DFT results

crystal	case	functional	remark	result
low-density non-crystalline InGaZnO4 (mass density 4.75 g/cm³)	Zn atom (neighbours O at 1.93, 1.98, 2.04 and 2.09 Å; nearest metal Ga at 2.99 Å; 2.55 Å from the defect) at interstitial H (charge +1; as a hydroxyl; nearest metals Zn at 2.4 Å, In at 2.5 Å, Zn at 2.6 Å, Ga at 3.3 Å and Ga at 3.7 Å)	HSE06 ΔSCF on r2SCAN geometries	not checked against measurements; a learned potential made the glass; without the cell's charged background, about 0.2 eV higher per unit of positive charge	core-level Zn 2p binding-energy shift (relative to its element's mean in the defect-free film) 0.01 eV
amorphous In-Zn oxide (In:Zn = 1:3)	Zn atom (neighbours O at 1.97, 2.05, 2.14, 2.17 and 2.17 Å; nearest metal Zn at 2.78 Å), defect-free, quenched sample 1	r2SCAN ΔSCF	not checked against measurements; a learned potential made the glass	core-level Zn 2p binding-energy shift (relative to its element's mean in the defect-free film) -0.13 eV
amorphous oxide with a metal composition of In:Ga:Zn = 3:1:2	Zn atom (neighbours O at 1.87, 1.97 and 1.99 Å; H at 1.91 Å; nearest metal In at 3.02 Å; 1.91 Å from the defect) at an O vacancy holding one H (charge +1; as H on metal; the missing O was bonded to 3 In and 1 Zn; nearest metals Zn at 2.0 Å, In at 2.2 Å, In at 2.5 Å, In at 2.5 Å and In at 3.6 Å)	HSE06 ΔSCF on r2SCAN geometries	not checked against measurements; a learned potential made the glass; without the cell's charged background, about 0.2 eV higher per unit of positive charge	core-level Zn 2p binding-energy shift (relative to its element's mean in the defect-free film) 0.52 eV
amorphous oxide with a metal composition of In:Ga:Zn = 1:3:2	Zn atom (neighbours O at 2.01, 2.02, 2.07, 2.13 and 2.25 Å; nearest metal Zn at 2.68 Å), sample 4, generated by quenching, no defect introduced	r2SCAN ΔSCF	not checked against measurements; a learned potential made the glass	core-level Zn 2p binding-energy shift (relative to its element's mean in the defect-free film) -0.20 eV
amorphous GaZnO_x (Ga/Zn = 1/5)	Zn atom (neighbours O at 1.89, 1.95 and 1.99 Å; H at 1.66 Å; nearest metal Zn at 3.10 Å; 1.66 Å from the defect) at an O vacancy holding two H (charge 0; as two H on metals; the missing O was bonded to 4 Zn; nearest metals Zn at 1.7 Å, Zn at 1.8 Å, Zn at 2.8 Å, Zn at 2.9 Å and Zn at 3.7 Å)	HSE06 ΔSCF on r2SCAN geometries	not checked against measurements; a learned potential made the glass	core-level Zn 2p binding-energy shift (relative to its element's mean in the defect-free film) -0.15 eV
amorphous oxide with a metal composition of In:Ga:Zn = 1:1:4	Zn atom (neighbours O at 1.95, 1.96 and 2.03 Å; H at 1.70 Å; nearest metal Zn at 2.68 Å; 1.7 Å from the defect) at interstitial H (charge -1; as H on metal; nearest metals Zn at 1.7 Å, In at 1.9 Å, Zn at 2.5 Å, In at 2.9 Å and Zn at 3.2 Å)	HSE06 ΔSCF on r2SCAN geometries	not checked against measurements; a learned potential made the glass; usually not the lowest form at this charge; without the cell's charged background, about 0.2 eV higher per unit of positive charge	core-level Zn 2p binding-energy shift (relative to its element's mean in the defect-free film) 0.49 eV
amorphous oxide with a metal composition of In:Ga:Zn = 1:3:6	Zn atom (neighbours O at 1.90, 1.94 and 2.08 Å; H at 1.72 Å; nearest metal In at 2.84 Å; 1.72 Å from the defect) at an O vacancy holding two H (charge 0; as two H on metals; the missing O was bonded to 1 In, 1 Ga and 1 Zn; nearest metals Ga at 2.2 Å, Zn at 2.2 Å, In at 2.3 Å, Zn at 3.3 Å and Zn at 3.5 Å)	LAK ΔSCF on r2SCAN geometries	not checked against measurements; a learned potential made the glass	core-level Zn 2p binding-energy shift (relative to its element's mean in the defect-free film) 0.16 eV
amorphous oxide with a metal composition of In:Ga:Zn = 2:2:1	Zn atom (neighbours O at 1.95, 1.96, 2.02 and 2.05 Å; nearest metal In at 3.05 Å), sample 8, generated by quenching, no defect introduced	r2SCAN ΔSCF	not checked against measurements; a learned potential made the glass	core-level Zn 2p binding-energy shift (relative to its element's mean in the defect-free film) 0.42 eV
amorphous oxide with a metal composition of In:Ga:Zn = 5:1:6	Zn atom (neighbours O at 1.89, 1.91, 1.96 and 2.13 Å; nearest metal Zn at 2.74 Å; 2.26 Å from the defect) at interstitial H (charge +1; as a hydroxyl; nearest metals Zn at 2.2 Å, Zn at 2.3 Å, Zn at 2.4 Å, In at 2.8 Å and In at 2.9 Å)	HSE06 ΔSCF on r2SCAN geometries	not checked against measurements; a learned potential made the glass; without the cell's charged background, about 0.2 eV higher per unit of positive charge	core-level Zn 2p binding-energy shift (relative to its element's mean in the defect-free film) 0.14 eV
amorphous oxide with a metal composition of In:Ga:Zn = 3:1:1	Zn atom (neighbours O at 1.90, 1.97, 2.00, 2.17 and 2.40 Å; nearest metal Zn at 2.92 Å), sample 4, generated by quenching, no defect introduced	r2SCAN ΔSCF	not checked against measurements; a learned potential made the glass	core-level Zn 2p binding-energy shift (relative to its element's mean in the defect-free film) -0.31 eV
amorphous InZnO_x (In/Zn = 2/1)	Zn atom (neighbours O at 1.91, 1.91 and 1.93 Å; H at 1.66 Å; nearest metal In at 2.87 Å; 1.66 Å from the defect) at interstitial H (charge -1; as H on metal; nearest metals Zn at 1.7 Å, In at 2.0 Å, Zn at 2.7 Å, In at 2.8 Å and In at 3.2 Å)	r2SCAN ΔSCF	not checked against measurements; a learned potential made the glass; usually not the lowest form at this charge; without the cell's charged background, about 0.2 eV higher per unit of positive charge	core-level Zn 2p binding-energy shift (relative to its element's mean in the defect-free film) -0.29 eV
amorphous oxide with a metal composition of In:Ga:Zn = 1:1:2	Zn atom (neighbours O at 1.97, 1.97 and 1.99 Å; H at 1.65 Å; nearest metal Zn at 2.78 Å; 1.65 Å from the defect) at an O vacancy holding one H (charge -1; as H on metal; the missing O was bonded to 1 In, 1 Ga and 2 Zn; nearest metals Zn at 1.9 Å, Zn at 1.9 Å, In at 2.5 Å, Ga at 2.9 Å and In at 3.4 Å)	r2SCAN ΔSCF	not checked against measurements; a learned potential made the glass; it may ionize in a larger cell; metals trap two of the electrons, and in HSE06 such forms are almost never as stable as charge +1; includes a lasting rearrangement of the glass; without the cell's charged background, about 0.2 eV higher per unit of positive charge	core-level Zn 2p binding-energy shift (relative to its element's mean in the defect-free film) 0.48 eV
amorphous oxide with a metal composition of In:Ga:Zn = 4:1:1	Zn atom (neighbours O at 1.98, 1.99 and 2.01 Å; H at 1.61 Å; nearest metal In at 2.77 Å; 1.61 Å from the defect) at interstitial H (charge -1; as H on metal; nearest metals Zn at 1.6 Å, In at 1.8 Å, In at 3.0 Å, Ga at 3.2 Å and In at 3.2 Å)	HSE06 ΔSCF on r2SCAN geometries	not checked against measurements; a learned potential made the glass; usually not the lowest form at this charge; without the cell's charged background, about 0.2 eV higher per unit of positive charge	core-level Zn 2p binding-energy shift (relative to its element's mean in the defect-free film) -0.15 eV
zinc oxide	Hg atom occupying a Zn lattice site, charge 0, atom: Zn with 4 O at 1.97 to 1.99 Å, 5.2 Å from the defect	r2SCAN ΔSCF	such values missed their lab check, which had only other elements	core-level Zn 2p binding-energy shift (relative to the perfect crystal) 0.05 eV; initial-state part of the Zn 2p shift (relative to the perfect crystal) 0.06 eV; final-state (screening) part of the Zn 2p shift (relative to the perfect crystal) -0.01 eV